First-principles data

Q: What does r²SCAN give for In3Al2P4N [No. 44]?
A: The average volume per atom is 21.0 Å³ per atom.

Q: What does PBEsol+D3 give for AlPSiS [No. 156]?
A: The conduction-band effective mass is 0.51 m0.

Task: estimate the r²SCAN result for Ag3AlGa2Se6 [No. 5].
Answer: mean Al–neighbor distance (4 nearest neighbors) 2.415 Å and mean Ga–neighbor distance (4 nearest neighbors) 2.437 Å

Task: estimate the GGA-PBEsol result for Mg6LaZr [No. 123].
Answer: bulk resistivity at room temperature 35.9 micro-ohm cm

Task: estimate the r²SCAN result for Rb2PtSe2 [No. 71].
Answer: static k value 8.5

Task: estimate the PET-OMat-S (machine-learned potential) result for Hf2NiAl3 [R-3m].
Answer: lowest optical-branch frequency at the BZ center (negative for an imaginary mode) 106.9 cm⁻¹

Q: What does LDA give for YCd2AsO6 [R3]?
A: The ΔEf is -2.05 eV atom⁻¹.

Task: estimate the MACE-MPA-0 (machine-learned potential) result for TaPd2Pt [No. 123].
Answer: bulk modulus K 207 GPa

Task: estimate the optB88-vdW result for TaMoW2 [No. 225].
Answer: ν (Hill average) 0.319, polycrystalline P-wave velocity 5.051 km s⁻¹, shear sound speed (polycrystalline) 2.607 km s⁻¹ and Debye temperature from elastic constants 341.5 K

Q: What does LDA give for Sn2GePb9 [P3m1]?
A: The bulk modulus K is 38 GPa.

Q: What does MACE-MPA-0 (machine-learned potential) give for Pt2AuAl [No. 123]?
A: The bulk modulus K is 202 GPa.

Q: What does HSE give for CaLi4P2 [No. 166]?
A: The ΔEf is -0.93 eV atom⁻¹.